DFT-r2SCAN run on Ta2Ni21B6 (space group Fm-3m) finished: average frequency weighted by the Ta partial VDOS = 120 cm^-1, average frequency weighted by the Ni partial VDOS = 220 cm^-1, average frequency weighted by the B partial VDOS = 508 cm^-1